| crystal | symmetry | method | remark | excess enthalpy over a mechanical mixture of F-43m SiC and F-43m SiGe [meV per atom] |
|---|---|---|---|---|
| CGeSi2 | P-4m2, no. 115 | PET-OMAD-S (machine-learned potential) | doubtful: the cell and its end members may not have kept one structure | 370.7 |